Relaxed structures from a DFT study of these cases:
- a layer of atomic N on the Ru(10-10) surface; 4.3 N atoms/nm²
- subsurface interstitial N under the Ru(10-10) surface
- inward diffusion of N at the Ru(10-10) surface
- outward diffusion of N at the Ru(10-10) surface
- the transition state for diffusion of N into the Ru(10-10) surface

They can include metastable forms, forms that only their symmetry keeps from distorting, and reference structures, such as a clean host or a free molecule. Many lattices were held, and may come from another functional. Learned potentials proposed many of the starting structures, and made any amorphous part.

A slab (3 N and 60 Ru atoms), relaxed in rev-vdW-DF2 with the first 18 atoms held:
63
Lattice="8.127 0 0 0 8.5463 0 0 0 23.7" pbc="T T F"
Ru 1.355 1.068 5.5
Ru 4.064 1.068 5.5
Ru 6.772 1.068 5.5
Ru 1.355 5.341 5.5
Ru 4.064 5.341 5.5
Ru 6.772 5.341 5.5
Ru 0 3.205 6.282
Ru 2.709 3.205 6.282
Ru 5.418 3.205 6.282
Ru 0 7.478 6.282
Ru 2.709 7.478 6.282
Ru 5.418 7.478 6.282
Ru 0 1.068 7.846
Ru 2.709 1.068 7.846
Ru 5.418 1.068 7.846
Ru 0 5.341 7.846
Ru 2.709 5.341 7.846
Ru 5.418 5.341 7.846
Ru 1.355 3.207 8.596
Ru 4.064 3.202 8.598
Ru 6.773 3.205 8.598
Ru 1.355 7.479 8.593
Ru 4.064 7.476 8.595
Ru 6.771 7.477 8.595
Ru 1.355 1.07 10.183
Ru 4.059 1.069 10.182
Ru 6.777 1.071 10.176
Ru 1.357 5.339 10.186
Ru 4.06 5.345 10.184
Ru 6.773 5.341 10.182
Ru 5.412 3.2 10.949
Ru 5.416 7.477 10.941
Ru 0.007 3.207 10.962
Ru 2.707 3.202 10.977
Ru 0.007 7.484 10.959
Ru 2.704 7.482 10.967
Ru 5.413 1.077 12.543
Ru 5.419 5.338 12.535
Ru 0.003 1.065 12.555
Ru 2.71 1.074 12.581
Ru 0.008 5.333 12.555
Ru 2.701 5.334 12.563
Ru 1.367 3.193 13.307
Ru 4.059 3.216 13.299
Ru 6.773 3.204 13.293
Ru 1.354 7.473 13.267
Ru 4.055 7.477 13.283
Ru 6.78 7.475 13.27
Ru 6.762 1.047 14.824
Ru 1.323 1.05 14.886
Ru 4.098 1.045 14.875
Ru 1.341 5.383 14.875
Ru 4.109 5.381 14.851
Ru 6.743 5.38 14.85
Ru 5.507 3.198 15.61
Ru 8.039 3.213 15.596
Ru 5.426 7.449 15.553
Ru 2.792 7.467 15.613
Ru 8.015 7.5 15.637
Ru 2.741 3.24 15.71
N 4.133 2.176 16.473
N 1.285 4.225 16.456
N 1.366 8.384 16.47

A slab (3 N and 60 Ru atoms), relaxed in rev-vdW-DF2 with the first 18 atoms held:
63
Lattice="8.127 0 0 0 8.5463 0 0 0 23.7" pbc="T T F"
Ru 1.355 1.068 5.5
Ru 4.064 1.068 5.5
Ru 6.772 1.068 5.5
Ru 1.355 5.341 5.5
Ru 4.064 5.341 5.5
Ru 6.772 5.341 5.5
Ru 0 3.205 6.282
Ru 2.709 3.205 6.282
Ru 5.418 3.205 6.282
Ru 0 7.478 6.282
Ru 2.709 7.478 6.282
Ru 5.418 7.478 6.282
Ru 0 1.068 7.846
Ru 2.709 1.068 7.846
Ru 5.418 1.068 7.846
Ru 0 5.341 7.846
Ru 2.709 5.341 7.846
Ru 5.418 5.341 7.846
Ru 1.355 3.206 8.594
Ru 4.063 3.203 8.595
Ru 6.771 3.204 8.595
Ru 1.356 7.478 8.597
Ru 4.063 7.475 8.598
Ru 6.773 7.48 8.596
Ru 1.358 1.062 10.184
Ru 4.062 1.073 10.184
Ru 6.772 1.07 10.183
Ru 1.353 5.348 10.181
Ru 4.067 5.34 10.182
Ru 6.774 5.339 10.179
Ru 5.42 3.206 10.948
Ru 0.004 3.207 10.958
Ru 2.707 3.208 10.962
Ru 2.715 7.474 10.961
Ru 5.418 7.476 10.963
Ru 8.123 7.479 10.96
Ru 2.709 1.067 12.545
Ru 5.419 1.063 12.545
Ru 5.419 5.352 12.549
Ru 8.119 1.06 12.561
Ru 0.003 5.336 12.555
Ru 2.717 5.345 12.576
Ru 1.354 3.204 13.261
Ru 4.056 3.207 13.292
Ru 6.78 3.2 13.279
Ru 1.359 7.476 13.295
Ru 4.081 7.489 13.298
Ru 6.767 7.475 13.297
Ru 1.363 1.102 14.833
Ru 4.061 1.094 14.839
Ru 6.773 5.305 14.82
Ru 6.757 1.096 14.915
Ru 1.338 5.327 14.89
Ru 4.097 5.317 14.884
Ru 5.408 3.198 15.545
Ru 2.762 3.151 15.608
Ru 8.049 3.222 15.636
Ru 0.076 7.475 15.587
Ru 2.662 7.509 15.573
Ru 5.437 7.451 15.735
N 1.377 4.135 16.472
N 3.964 6.462 16.477
N 6.87 8.484 16.492

A slab (3 N and 60 Ru atoms), relaxed in rev-vdW-DF2 with the first 18 atoms held:
63
Lattice="8.127 0 0 0 8.5463 0 0 0 23.7" pbc="T T F"
Ru 1.355 1.068 5.5
Ru 4.064 1.068 5.5
Ru 6.772 1.068 5.5
Ru 1.355 5.341 5.5
Ru 4.064 5.341 5.5
Ru 6.772 5.341 5.5
Ru 0 3.205 6.282
Ru 2.709 3.205 6.282
Ru 5.418 3.205 6.282
Ru 0 7.478 6.282
Ru 2.709 7.478 6.282
Ru 5.418 7.478 6.282
Ru 0 1.068 7.846
Ru 2.709 1.068 7.846
Ru 5.418 1.068 7.846
Ru 0 5.341 7.846
Ru 2.709 5.341 7.846
Ru 5.418 5.341 7.846
Ru 1.356 3.207 8.597
Ru 4.064 3.203 8.595
Ru 6.771 3.207 8.597
Ru 1.354 7.48 8.595
Ru 4.063 7.475 8.595
Ru 6.773 7.48 8.595
Ru 1.356 1.066 10.185
Ru 4.064 1.076 10.183
Ru 6.771 1.066 10.184
Ru 1.353 5.345 10.181
Ru 4.063 5.339 10.182
Ru 6.774 5.345 10.181
Ru 0 3.209 10.956
Ru 2.707 3.212 10.959
Ru 5.421 3.212 10.959
Ru 0 7.478 10.952
Ru 2.713 7.472 10.962
Ru 5.415 7.472 10.962
Ru 0.001 1.068 12.538
Ru 2.714 1.075 12.54
Ru 5.416 1.075 12.54
Ru 0.001 5.328 12.553
Ru 2.706 5.346 12.578
Ru 5.423 5.346 12.577
Ru 1.345 3.199 13.289
Ru 4.065 3.212 13.313
Ru 6.786 3.198 13.289
Ru 1.363 7.486 13.294
Ru 4.065 7.488 13.266
Ru 6.768 7.485 13.294
Ru 1.347 1.052 14.848
Ru 6.782 1.051 14.848
Ru 4.064 1.027 14.852
Ru 4.065 5.348 14.873
Ru 1.337 5.378 14.881
Ru 6.791 5.377 14.881
Ru 2.715 3.152 15.573
Ru 5.416 3.151 15.573
Ru 0.001 7.533 15.565
Ru 2.655 7.503 15.625
Ru 5.475 7.503 15.625
Ru 0.002 3.223 15.677
N 1.481 4.265 16.481
N 6.648 4.265 16.481
N 4.065 6.529 16.466

A slab (3 N and 60 Ru atoms), relaxed in rev-vdW-DF2 with the first 18 atoms held:
63
Lattice="8.127 0 0 0 8.5463 0 0 0 23.7" pbc="T T F"
Ru 1.355 1.068 5.5
Ru 4.064 1.068 5.5
Ru 6.772 1.068 5.5
Ru 1.355 5.341 5.5
Ru 4.064 5.341 5.5
Ru 6.772 5.341 5.5
Ru 0 3.205 6.282
Ru 2.709 3.205 6.282
Ru 5.418 3.205 6.282
Ru 0 7.478 6.282
Ru 2.709 7.478 6.282
Ru 5.418 7.478 6.282
Ru 0 1.068 7.846
Ru 2.709 1.068 7.846
Ru 5.418 1.068 7.846
Ru 0 5.341 7.846
Ru 2.709 5.341 7.846
Ru 5.418 5.341 7.846
Ru 1.355 3.209 8.597
Ru 4.065 3.205 8.594
Ru 6.769 3.205 8.595
Ru 1.354 7.478 8.593
Ru 4.067 7.476 8.596
Ru 6.769 7.478 8.594
Ru 1.355 1.069 10.179
Ru 4.067 1.073 10.179
Ru 6.77 1.067 10.183
Ru 1.355 5.348 10.185
Ru 4.059 5.337 10.192
Ru 6.78 5.343 10.189
Ru 0.004 3.208 10.953
Ru 2.707 3.207 10.962
Ru 5.418 3.214 10.954
Ru 0 7.474 10.964
Ru 2.72 7.472 10.961
Ru 5.417 7.465 10.97
Ru 2.713 1.082 12.535
Ru 5.41 1.068 12.524
Ru 8.113 1.078 12.528
Ru 0 5.318 12.554
Ru 2.717 5.324 12.567
Ru 5.422 5.346 12.582
Ru 1.363 7.558 13.2
Ru 1.355 3.178 13.256
Ru 4.052 3.221 13.303
Ru 6.783 3.211 13.299
Ru 4.057 7.471 13.291
Ru 6.791 7.463 13.325
Ru 1.31 1.112 14.845
Ru 4.084 1.059 14.848
Ru 6.689 1.089 14.842
Ru 4.071 5.321 14.907
Ru 6.793 5.319 14.867
Ru 1.325 5.052 15.018
N 1.236 6.915 15.016
Ru 5.42 3.21 15.56
Ru 5.454 7.451 15.621
Ru 2.87 3.054 15.682
Ru 7.942 3.082 15.712
Ru 2.848 7.577 15.769
Ru 7.881 7.721 15.838
N 1.362 3.807 16.552
N 4.144 6.424 16.574

A slab (3 N and 60 Ru atoms), relaxed in rev-vdW-DF2 with the first 18 atoms held:
63
Lattice="8.127 0 0 0 8.5463 0 0 0 23.7" pbc="T T F"
Ru 1.355 1.068 5.5
Ru 4.064 1.068 5.5
Ru 6.772 1.068 5.5
Ru 1.355 5.341 5.5
Ru 4.064 5.341 5.5
Ru 6.772 5.341 5.5
Ru 0 3.205 6.282
Ru 2.709 3.205 6.282
Ru 5.418 3.205 6.282
Ru 0 7.478 6.282
Ru 2.709 7.478 6.282
Ru 5.418 7.478 6.282
Ru 0 1.068 7.846
Ru 2.709 1.068 7.846
Ru 5.418 1.068 7.846
Ru 0 5.341 7.846
Ru 2.709 5.341 7.846
Ru 5.418 5.341 7.846
Ru 1.355 3.208 8.603
Ru 4.063 3.204 8.596
Ru 6.771 3.204 8.599
Ru 1.356 7.479 8.599
Ru 4.063 7.475 8.594
Ru 6.773 7.475 8.595
Ru 1.356 1.066 10.181
Ru 4.061 1.071 10.181
Ru 6.774 1.07 10.179
Ru 1.353 5.348 10.189
Ru 4.065 5.337 10.185
Ru 6.77 5.34 10.184
Ru 5.416 3.207 10.95
Ru 5.418 7.47 10.95
Ru 0.007 3.213 10.958
Ru 2.706 3.214 10.968
Ru 0.001 7.48 10.964
Ru 2.708 7.474 10.967
Ru 0.007 1.081 12.541
Ru 2.699 1.074 12.546
Ru 5.415 1.093 12.499
Ru 5.424 5.329 12.549
Ru 2.715 5.339 12.583
Ru 8.123 5.338 12.563
Ru 1.353 3.195 13.288
Ru 4.052 3.229 13.335
Ru 6.777 3.208 13.309
Ru 1.361 7.471 13.304
Ru 4.062 7.479 13.265
Ru 6.782 7.476 13.271
Ru 4.034 1.045 14.83
N 5.416 8.151 14.755
Ru 1.336 1.048 14.862
Ru 6.793 1.043 14.851
Ru 1.326 5.342 14.884
Ru 6.771 5.345 14.88
Ru 4.081 5.326 14.956
Ru 2.709 3.162 15.616
Ru 5.439 3.169 15.551
Ru 8.08 3.205 15.623
Ru 0.089 7.473 15.612
Ru 2.664 7.46 15.663
Ru 5.518 7.047 16.23
N 1.356 4.19 16.49
N 3.78 6.314 16.684

A slab (3 N and 60 Ru atoms), relaxed in rev-vdW-DF2 with the first 18 atoms held:
63
Lattice="8.127 0 0 0 8.5463 0 0 0 23.7" pbc="T T F"
Ru 1.355 1.068 5.5
Ru 4.064 1.068 5.5
Ru 6.772 1.068 5.5
Ru 1.355 5.341 5.5
Ru 4.064 5.341 5.5
Ru 6.772 5.341 5.5
Ru 0 3.205 6.282
Ru 2.709 3.205 6.282
Ru 5.418 3.205 6.282
Ru 0 7.478 6.282
Ru 2.709 7.478 6.282
Ru 5.418 7.478 6.282
Ru 0 1.068 7.846
Ru 2.709 1.068 7.846
Ru 5.418 1.068 7.846
Ru 0 5.341 7.846
Ru 2.709 5.341 7.846
Ru 5.418 5.341 7.846
Ru 1.355 3.204 8.595
Ru 4.063 3.203 8.595
Ru 6.773 3.205 8.595
Ru 1.353 7.479 8.599
Ru 4.063 7.476 8.597
Ru 6.773 7.479 8.602
Ru 1.36 1.062 10.185
Ru 4.066 1.066 10.187
Ru 6.771 1.067 10.184
Ru 1.359 5.341 10.185
Ru 4.063 5.336 10.182
Ru 6.767 5.344 10.179
Ru 8.124 7.481 10.944
Ru 0.001 3.209 10.955
Ru 2.709 3.197 10.959
Ru 5.418 3.207 10.968
Ru 2.715 7.48 10.962
Ru 5.416 7.476 10.965
Ru 8.123 1.07 12.536
Ru 8.113 5.344 12.536
Ru 2.708 5.378 12.519
Ru 2.711 1.052 12.563
Ru 5.414 1.066 12.551
Ru 5.426 5.356 12.568
Ru 1.324 3.188 13.273
Ru 4.094 3.196 13.262
Ru 6.757 3.192 13.269
Ru 1.35 7.484 13.313
Ru 4.069 7.481 13.318
Ru 6.761 7.469 13.318
N 2.681 3.876 14.685
Ru 1.297 5.333 14.795
Ru 1.355 1.038 14.891
Ru 4.101 1.095 14.901
Ru 6.818 1.094 14.865
Ru 6.817 5.282 14.865
Ru 4.086 5.268 14.965
Ru 8.112 7.501 15.546
Ru 5.545 3.152 15.628
Ru 2.679 7.496 15.599
Ru 5.487 7.538 15.603
Ru 0.003 3.149 15.794
Ru 2.771 2.801 16.214
N 4.094 6.536 16.457
N 1.123 2.746 17.133

A slab (3 N and 60 Ru atoms), relaxed in rev-vdW-DF2 with the first 18 atoms held:
63
Lattice="8.127 0 0 0 8.5463 0 0 0 23.7" pbc="T T F"
Ru 1.355 1.068 5.5
Ru 4.064 1.068 5.5
Ru 6.772 1.068 5.5
Ru 1.355 5.341 5.5
Ru 4.064 5.341 5.5
Ru 6.772 5.341 5.5
Ru 0 3.205 6.282
Ru 2.709 3.205 6.282
Ru 5.418 3.205 6.282
Ru 0 7.478 6.282
Ru 2.709 7.478 6.282
Ru 5.418 7.478 6.282
Ru 0 1.068 7.846
Ru 2.709 1.068 7.846
Ru 5.418 1.068 7.846
Ru 0 5.341 7.846
Ru 2.709 5.341 7.846
Ru 5.418 5.341 7.846
Ru 1.354 3.192 8.588
Ru 4.067 3.2 8.597
Ru 6.769 3.2 8.596
Ru 1.355 7.496 8.553
Ru 4.059 7.479 8.614
Ru 6.776 7.48 8.61
Ru 1.358 5.317 10.094
Ru 1.357 1.082 10.191
Ru 4.07 1.099 10.197
Ru 6.763 1.096 10.193
Ru 4.093 5.314 10.185
Ru 6.746 5.317 10.178
Ru 2.808 7.507 10.931
Ru 8.035 7.51 10.914
Ru 0.001 3.194 10.975
Ru 2.709 3.197 10.992
Ru 5.418 3.204 10.98
Ru 5.417 7.466 10.978
N 1.346 6.427 11.777
Ru -0.001 1.078 12.571
Ru 2.709 1.075 12.586
Ru 5.419 1.066 12.562
Ru 5.419 5.341 12.604
Ru 8.048 5.295 12.642
Ru 2.791 5.303 12.687
Ru 1.35 3.179 13.328
Ru 4.064 3.18 13.348
Ru 4.106 7.499 13.343
Ru 6.765 3.167 13.35
Ru 6.739 7.494 13.37
Ru 1.357 7.518 13.479
Ru 1.332 1.103 14.905
Ru 4.094 1.07 14.899
Ru 6.77 1.069 14.927
Ru 4.111 5.319 14.948
Ru 6.785 5.324 14.889
Ru 1.319 5.321 15.004
Ru 5.431 3.16 15.605
Ru 8.119 7.506 15.614
Ru 2.764 3.148 15.668
Ru 8.041 3.192 15.705
Ru 2.705 7.537 15.658
Ru 5.471 7.472 15.685
N 4.053 6.476 16.53
N 1.376 4.113 16.553

A slab (3 N and 60 Ru atoms), relaxed in rev-vdW-DF2 with the first 18 atoms held:
63
Lattice="8.127 0 0 0 8.5463 0 0 0 23.7" pbc="T T F"
Ru 1.355 1.068 5.5
Ru 4.064 1.068 5.5
Ru 6.772 1.068 5.5
Ru 1.355 5.341 5.5
Ru 4.064 5.341 5.5
Ru 6.772 5.341 5.5
Ru 0 3.205 6.282
Ru 2.709 3.205 6.282
Ru 5.418 3.205 6.282
Ru 0 7.478 6.282
Ru 2.709 7.478 6.282
Ru 5.418 7.478 6.282
Ru 0 1.068 7.846
Ru 2.709 1.068 7.846
Ru 5.418 1.068 7.846
Ru 0 5.341 7.846
Ru 2.709 5.341 7.846
Ru 5.418 5.341 7.846
Ru 1.353 3.195 8.573
Ru 4.066 3.193 8.57
Ru 6.773 3.192 8.616
Ru 1.348 7.496 8.603
Ru 4.068 7.496 8.603
Ru 6.773 7.472 8.62
Ru 1.242 5.229 10.15
Ru 4.18 5.221 10.146
Ru 1.304 1.128 10.174
Ru 4.11 1.137 10.177
Ru 6.77 1.064 10.21
Ru 6.773 5.351 10.232
Ru 2.703 3.17 11.028
Ru 5.444 3.189 11.017
Ru 8.107 3.193 11.022
Ru 5.426 7.489 10.981
Ru 8.112 7.496 10.975
Ru 2.713 7.79 10.995
N 2.715 5.94 11.095
Ru 5.425 1.05 12.586
Ru 8.12 1.055 12.584
Ru 8.126 5.33 12.614
Ru 5.419 5.354 12.615
Ru 2.706 1.111 12.663
Ru 2.707 5.224 12.841
Ru 6.773 7.473 13.349
Ru 1.317 3.167 13.383
Ru 4.095 3.162 13.39
Ru 6.776 3.186 13.357
Ru 1.361 7.49 13.37
Ru 4.065 7.491 13.354
Ru 1.321 1.05 14.922
Ru 4.095 1.061 14.922
Ru 6.774 1.058 14.925
Ru 6.775 5.329 14.904
Ru 1.305 5.34 15.017
Ru 4.127 5.309 15.011
Ru 5.442 3.165 15.63
Ru 8.103 7.494 15.6
Ru 2.742 3.13 15.68
Ru 8.048 3.188 15.715
Ru 2.682 7.517 15.655
Ru 5.488 7.478 15.683
N 4.047 6.518 16.546
N 1.373 4.132 16.561

A slab (3 N and 60 Ru atoms), relaxed in rev-vdW-DF2 with the first 18 atoms held:
63
Lattice="8.127 0 0 0 8.5463 0 0 0 23.7" pbc="T T F"
Ru 1.355 1.068 5.5
Ru 4.064 1.068 5.5
Ru 6.772 1.068 5.5
Ru 1.355 5.341 5.5
Ru 4.064 5.341 5.5
Ru 6.772 5.341 5.5
Ru 0 3.205 6.282
Ru 2.709 3.205 6.282
Ru 5.418 3.205 6.282
Ru 0 7.478 6.282
Ru 2.709 7.478 6.282
Ru 5.418 7.478 6.282
Ru 0 1.068 7.846
Ru 2.709 1.068 7.846
Ru 5.418 1.068 7.846
Ru 0 5.341 7.846
Ru 2.709 5.341 7.846
Ru 5.418 5.341 7.846
Ru 1.356 3.201 8.607
Ru 4.049 3.196 8.59
Ru 6.787 3.196 8.591
Ru 1.355 7.481 8.607
Ru 4.06 7.477 8.592
Ru 6.776 7.479 8.595
Ru 4.058 1.048 10.181
Ru 6.773 1.045 10.185
Ru 1.356 1.055 10.202
Ru 1.356 5.346 10.197
Ru 4.031 5.356 10.17
Ru 6.805 5.356 10.167
Ru 5.418 3.318 10.803
Ru 5.414 7.414 10.928
Ru 0.013 3.199 10.973
Ru 2.699 3.196 10.986
Ru 0.009 7.481 10.967
Ru 2.704 7.478 10.987
N 5.415 2.598 12.534
Ru 5.421 0.746 12.58
Ru 0.013 1.042 12.571
Ru 2.702 1.033 12.586
Ru 0.025 5.341 12.564
Ru 2.686 5.35 12.589
Ru 5.417 5.359 12.589
Ru 1.357 3.18 13.286
Ru 1.358 7.467 13.347
Ru 3.922 3.309 13.444
Ru 6.921 3.299 13.434
Ru 4.015 7.404 13.364
Ru 6.833 7.404 13.367
Ru 4.082 1.036 14.893
Ru 6.767 1.03 14.918
Ru 1.327 1.055 14.891
Ru 6.779 5.357 14.933
Ru 1.322 5.32 14.952
Ru 4.09 5.352 14.983
Ru 5.425 3.147 15.62
Ru 8.126 7.489 15.617
Ru 2.743 3.135 15.689
Ru 8.041 3.179 15.726
Ru 2.649 7.517 15.67
Ru 5.505 7.459 15.703
N 1.366 4.156 16.536
N 4.039 6.572 16.562

A slab (3 N and 60 Ru atoms), relaxed in rev-vdW-DF2 with the first 18 atoms held:
63
Lattice="8.127 0 0 0 8.5463 0 0 0 23.7" pbc="T T F"
Ru 1.355 1.068 5.5
Ru 4.064 1.068 5.5
Ru 6.772 1.068 5.5
Ru 1.355 5.341 5.5
Ru 4.064 5.341 5.5
Ru 6.772 5.341 5.5
Ru 0 3.205 6.282
Ru 2.709 3.205 6.282
Ru 5.418 3.205 6.282
Ru 0 7.478 6.282
Ru 2.709 7.478 6.282
Ru 5.418 7.478 6.282
Ru 0 1.068 7.846
Ru 2.709 1.068 7.846
Ru 5.418 1.068 7.846
Ru 0 5.341 7.846
Ru 2.709 5.341 7.846
Ru 5.418 5.341 7.846
Ru 1.357 3.211 8.596
Ru 4.059 3.209 8.597
Ru 6.772 3.219 8.588
Ru 1.352 7.477 8.611
Ru 4.065 7.473 8.612
Ru 6.774 7.462 8.554
Ru 6.772 1.1 10.095
Ru 1.386 1.087 10.179
Ru 4.034 1.097 10.18
Ru 1.366 5.32 10.194
Ru 4.053 5.314 10.195
Ru 6.774 5.324 10.182
Ru 0.1 7.445 10.91
Ru 5.323 7.438 10.918
Ru 0.006 3.222 10.981
Ru 2.706 3.209 10.999
Ru 5.413 3.22 10.97
Ru 2.712 7.478 10.988
N 6.776 8.512 11.786
Ru 0.089 1.096 12.634
Ru 2.709 1.076 12.602
Ru 5.332 1.104 12.621
Ru -0.001 5.326 12.596
Ru 2.705 5.341 12.605
Ru 5.416 5.336 12.594
Ru 1.355 3.227 13.326
Ru 4.044 3.231 13.35
Ru 6.776 3.212 13.347
Ru 4.029 7.469 13.336
Ru 1.389 7.459 13.379
Ru 6.753 7.45 13.479
Ru 1.334 1.085 14.894
Ru 4.1 1.083 14.89
Ru 1.325 5.345 14.947
Ru 4.095 5.332 14.933
Ru 6.773 5.304 14.901
Ru 6.781 1.105 14.982
Ru 5.427 3.192 15.611
Ru 2.704 7.53 15.644
Ru 8.108 7.508 15.612
Ru 2.739 3.172 15.657
Ru 8.057 3.216 15.697
Ru 5.472 7.495 15.695
N 1.378 4.17 16.537
N 4.053 6.479 16.516

A slab (3 N and 60 Ru atoms), relaxed in rev-vdW-DF2 with the first 18 atoms held:
63
Lattice="8.127 0 0 0 8.5463 0 0 0 23.7" pbc="T T F"
Ru 1.355 1.068 5.5
Ru 4.064 1.068 5.5
Ru 6.772 1.068 5.5
Ru 1.355 5.341 5.5
Ru 4.064 5.341 5.5
Ru 6.772 5.341 5.5
Ru 0 3.205 6.282
Ru 2.709 3.205 6.282
Ru 5.418 3.205 6.282
Ru 0 7.478 6.282
Ru 2.709 7.478 6.282
Ru 5.418 7.478 6.282
Ru 0 1.068 7.846
Ru 2.709 1.068 7.846
Ru 5.418 1.068 7.846
Ru 0 5.341 7.846
Ru 2.709 5.341 7.846
Ru 5.418 5.341 7.846
Ru 1.354 3.207 8.596
Ru 4.065 3.206 8.597
Ru 6.773 3.205 8.598
Ru 1.353 7.478 8.597
Ru 4.064 7.475 8.599
Ru 6.773 7.476 8.602
Ru 1.353 1.064 10.18
Ru 4.062 1.072 10.18
Ru 6.769 1.066 10.177
Ru 1.36 5.345 10.185
Ru 4.061 5.342 10.191
Ru 6.772 5.336 10.186
Ru -0.001 7.47 10.949
Ru 0.004 3.21 10.961
Ru 2.708 3.211 10.96
Ru 5.414 3.204 10.971
Ru 2.712 7.472 10.964
Ru 5.416 7.471 10.958
Ru 2.712 1.048 12.504
Ru 5.43 1.057 12.539
Ru 8.114 1.067 12.529
Ru 0.009 5.334 12.563
Ru 2.72 5.357 12.575
Ru 5.416 5.351 12.564
Ru 1.357 3.203 13.277
Ru 4.077 3.217 13.269
Ru 6.777 3.209 13.3
Ru 1.352 7.464 13.319
Ru 4.073 7.487 13.296
Ru 6.773 7.485 13.299
Ru 1.27 1.068 14.815
Ru 4.086 1.105 14.823
N 2.661 2.469 14.8
Ru 6.781 5.365 14.838
Ru 6.764 1.08 14.88
Ru 4.101 5.338 14.93
Ru 1.329 5.36 14.96
Ru 5.527 3.237 15.593
Ru 2.681 7.54 15.598
Ru 5.485 7.486 15.638
Ru 8.098 7.481 15.573
Ru 8.052 3.255 15.684
Ru 2.767 3.618 16.242
N 4.034 6.568 16.506
N 1.063 4.374 16.709

A slab (3 N and 60 Ru atoms), relaxed in rev-vdW-DF2 with the first 18 atoms held:
63
Lattice="8.127 0 0 0 8.5463 0 0 0 23.7" pbc="T T F"
Ru 1.355 1.068 5.5
Ru 4.064 1.068 5.5
Ru 6.772 1.068 5.5
Ru 1.355 5.341 5.5
Ru 4.064 5.341 5.5
Ru 6.772 5.341 5.5
Ru 0 3.205 6.282
Ru 2.709 3.205 6.282
Ru 5.418 3.205 6.282
Ru 0 7.478 6.282
Ru 2.709 7.478 6.282
Ru 5.418 7.478 6.282
Ru 0 1.068 7.846
Ru 2.709 1.068 7.846
Ru 5.418 1.068 7.846
Ru 0 5.341 7.846
Ru 2.709 5.341 7.846
Ru 5.418 5.341 7.846
Ru 1.357 3.209 8.593
Ru 4.063 3.206 8.593
Ru 6.772 3.204 8.596
Ru 1.357 7.478 8.595
Ru 4.06 7.477 8.597
Ru 6.774 7.479 8.595
Ru 1.359 1.059 10.182
Ru 4.059 1.071 10.18
Ru 6.774 1.071 10.178
Ru 1.351 5.349 10.191
Ru 4.063 5.341 10.187
Ru 6.771 5.345 10.18
Ru 5.413 3.204 10.942
Ru 0.007 3.207 10.951
Ru 2.709 3.216 10.968
Ru 2.711 7.467 10.99
Ru 5.41 7.469 10.961
Ru 8.126 7.473 10.971
Ru 0.016 1.071 12.533
Ru 2.718 1.067 12.538
Ru 5.406 1.073 12.531
Ru 5.41 5.331 12.54
Ru 0.006 5.324 12.552
Ru 2.708 5.35 12.608
Ru 6.778 3.153 13.245
Ru 6.76 7.535 13.226
Ru 1.357 3.221 13.265
Ru 4.049 3.231 13.304
Ru 1.336 7.479 13.338
Ru 4.078 7.485 13.304
Ru 1.414 1.134 14.822
Ru 4.081 1.081 14.848
Ru 6.75 5.108 14.847
Ru 6.792 1.101 14.868
Ru 1.293 5.381 14.915
Ru 4.121 5.353 14.942
N 6.833 6.97 15.122
Ru 5.411 3.117 15.589
Ru 2.738 3.201 15.617
Ru 8.112 3.158 15.643
Ru 2.675 7.515 15.611
Ru 5.24 7.62 15.896
Ru 0.241 7.784 15.856
N 1.365 4.2 16.498
N 3.915 6.43 16.596

A slab (3 N and 60 Ru atoms), relaxed in rev-vdW-DF2 with the first 18 atoms held:
63
Lattice="8.127 0 0 0 8.5463 0 0 0 23.7" pbc="T T F"
Ru 1.355 1.068 5.5
Ru 4.064 1.068 5.5
Ru 6.772 1.068 5.5
Ru 1.355 5.341 5.5
Ru 4.064 5.341 5.5
Ru 6.772 5.341 5.5
Ru 0 3.205 6.282
Ru 2.709 3.205 6.282
Ru 5.418 3.205 6.282
Ru 0 7.478 6.282
Ru 2.709 7.478 6.282
Ru 5.418 7.478 6.282
Ru 0 1.068 7.846
Ru 2.709 1.068 7.846
Ru 5.418 1.068 7.846
Ru 0 5.341 7.846
Ru 2.709 5.341 7.846
Ru 5.418 5.341 7.846
Ru 1.354 3.208 8.6
Ru 4.065 3.205 8.598
Ru 6.771 3.206 8.601
Ru 1.353 7.477 8.597
Ru 4.064 7.476 8.596
Ru 6.772 7.478 8.598
Ru 1.357 1.066 10.181
Ru 4.066 1.073 10.181
Ru 6.776 1.07 10.178
Ru 1.358 5.341 10.191
Ru 4.058 5.338 10.186
Ru 6.773 5.347 10.186
Ru 5.42 3.213 10.949
Ru 0.002 3.212 10.959
Ru 2.706 3.211 10.964
Ru 0.005 7.479 10.972
Ru 2.71 7.474 10.963
Ru 5.413 7.474 10.961
Ru 2.706 1.093 12.507
Ru 5.431 1.071 12.529
Ru 8.115 1.08 12.541
Ru 0 5.333 12.564
Ru 2.697 5.327 12.576
Ru 5.408 5.352 12.563
Ru 1.345 3.198 13.299
Ru 4.067 3.222 13.32
Ru 6.772 3.2 13.3
Ru 1.34 7.466 13.269
Ru 4.058 7.482 13.283
Ru 6.767 7.476 13.299
Ru 1.332 1.032 14.827
Ru 4.151 1.074 14.815
Ru 6.764 5.321 14.84
N 2.765 8.22 14.812
Ru 6.781 1.058 14.882
Ru 1.316 5.35 14.929
Ru 4.088 5.326 14.961
Ru 2.733 3.147 15.598
Ru 5.448 3.204 15.575
Ru 8.064 3.2 15.636
Ru 8.016 7.448 15.594
Ru 5.49 7.43 15.687
Ru 2.652 7.067 16.249
N 1.383 4.125 16.507
N 4.356 6.309 16.714
